Computed values

Crystal & Space group & Functional & Computed band-gap energy [eV] \\
\hline
cubic Co11Si5 & Pm-3m & PBEsol & 0.00 \\